TiSi₂, (001) film, slab thickness of about 7 Å by PBEsol => unit cell dimension a 3.522 angstrom, cell parameter along the b axis 13.37 angstrom, average distance from each atom to its closest neighbor 2.458 angstrom, height difference Δz between the highest and lowest atoms 5.544 angstrom
Sc₃InN₄ (100) (space group I4/mmm), 9.0 Å slab by r2SCAN => calculated band gap 1.7 eV
insizwaite (PtBi₂), (001)-oriented surface, 6.7 Å slab by PBEsol => average distance from each atom to its closest neighbor 2.684 angstrom, geometric slab thickness excluding atomic radii 4.791 angstrom, shortest nearest-neighbor distance 2.682 angstrom
Sb2Se2Te (space group R3m), sheet, 3 layers by HSE06 => calculated min. direct gap 0.240 eV
PdPtGe (space group P1), neutral Pt-on-Pd antisite (site 1 of 3), 27-atom cell, from the pure elements by r2SCAN => E_form 0.4 eV
2H-WTe₂ (space group P6₃/mmc), sheet, 3 layers thick by rev-vdW-DF2 => average distance from each atom to its closest neighbor 2.733 angstrom, height difference Δz between the highest and lowest atoms 17.85 angstrom, mean layer spacing 7.108 angstrom
CO₂ (space group P3₁21), Al dopant on a C site (Al_C), substitution level 1/18 by PBEsol => cell spin magnetic moment 0.996 μB, highest spin magnetic moment among all atomic sites 0.053 μB
CoCu2Al (space group P4mm), Mn substituting for Cu (next to 2 Al, 4 Co and 8 Cu), 1 in 16 by PET-OMat-S (machine-learned potential) => energy of substitution -0.1 eV
MgAl₂ (0001) (space group P-3m1), 14.3 Å slab by SevenNet-l3i5 (machine-learned potential) => γ_surf 0.8 J/m2
Ga₃Te₂Se, sheet by PBEsol => unit cell dimension a 3.970 angstrom, cell parameter along the b axis 22.97 angstrom, height difference Δz between the highest and lowest atoms 5.506 angstrom
wurtzite LiF, O dopant on a F site (O_F), substitution level 1/18 by PBEsol+D3(BJ) => cell spin magnetic moment 1 μB, highest spin magnetic moment among all atomic sites 0.497 μB
wurtzite AlP (10-10), 13.4 Å slab by PBE+D3 (remark: doubtful: it includes the strain energy of another functional's geometry) => γ_surf 1.0 J/m2
Nb₂CP MAX phase, Mo dopant on a Nb site (Mo_Nb), substitution level 1/16 by PET-OMAD-S (machine-learned potential) => energy of substitution 1.1 eV
WMo₃Te₈ (space group Pmm2), neutral Te vacancy (V_Te) (site 2 of 4), 24-atom simulation cell, with respect to the elemental phases by rev-vdW-DF2 => E_form 2.9 eV
CoCuSn₂ (space group P-3m1) by LAK => electronic DOS in a window of about ±0.4 eV centered on the Fermi energy 0.588 states/eV per atom
BaSrTi₂O₆ (space group R3m) by SCAN => calculated largest gap near EF 2.530 eV, calculated occupied-unoccupied gap 2.530 eV [expt.: Ba0.5Sr0.5TiO3 (alloy, Pm-3m): optical gap = 3.96 eV (film)]
W2MoTe2S2Se2, sheet by r2SCAN => effective mass of electrons 0.39 m_e
NaCl-type SnSe, neutral Se on the Sn site (Se_Sn), supercell of 32 atoms, under selenium-rich conditions by LAK (remark: doubtful: it includes the strain energy of another functional's geometry) => E_form 1.3 eV
Sn₃Si₅ (space group P1), Sb dopant on a Si site (Sb_Si) (site 4 of 5), substitution level 1/20 by LDA => electronic DOS in a window of about ±0.4 eV centered on the Fermi energy 0.212 states/eV per atom
Hf₅WMo₂N₈ (space group Pm) by r2SCAN => mean atomic volume 11 Å³/atom
W₃MoSe₄Te₄ (space group P3m1) by rev-vdW-DF2 => unit cell dimension a 3.416 angstrom, lattice constant c 27.21 angstrom
LiZrSiP (100) (space group P4/nmm), 7.1 Å slab by LDA => electronic DOS in a window of about ±0.2 eV centered on the Fermi energy 0.429 states/eV per atom
Pt (space group Fm-3m), Cd substituting for Pt, 1 in 27 by PBE => unit cell dimension a 3.978 angstrom, mean dopant-site bond length (CN = 12) 2.819 angstrom, per-atom volume change ΔV/V0 0.722 %
Ba₂OI₂ (space group Ibam) by PBE => ΔEf -2.3 eV atom⁻¹
TiCu (11-20) (space group P-6m2), 7.9 Å slab by PBEsol => calculated band gap 0.0 eV
In₇Sb₇S₇P₂Te₁₂ (space group P1), small pair separation by r2SCAN+D4+SOC (remark: doubtful: it includes the strain energy of another functional's geometry) => E(pair) − E(isolated defects) 0.641 eV
HfZrMo2Si2 (space group Pmc21) by r2SCAN => electronic DOS in a window of about ±0.4 eV centered on the Fermi energy 0.420 states/eV per atom
Sb₂SeSTe (space group P2/m) by LDA => mh* (harmonic average over directions) 0.171 m_e, VRH shear modulus G 28.97 GPa, isotropic Young's modulus in the Voigt–Reuss–Hill (VRH) scheme 72.01 GPa, frequency of the highest optical mode at Γ in the computed cell 232.9 cm⁻¹, Poisson's ratio from the Hill-averaged bulk and shear moduli 0.243
Cu₂CdSnS₄ (space group Fmm2) by PBEsol => calculated band gap 0.0 eV [expt.: Cu2CdSnS4 (I-42m): optical gap = 1.37 eV]
chalcopyrite CdGeAs2 (space group I-42d), (110) surface, 8.4 Å film by PBEsol => ionization energy 5.0 eV
AgCuAl₂ (space group P4mm) by rev-vdW-DF2 => unit cell dimension a 2.814 angstrom, lattice constant c 7.698 angstrom
rock-salt ScN (001), 15.8 Å slab by PBEsol (remark: doubtful: it includes the strain energy of another functional's geometry) => γ_surf 1.4 J/m2